Simulation summary

hexagonal GaAuMn in P6̄m2 / DFT (r2SCAN) / abs(m_spin) on Mn (SOC) 4.19 μB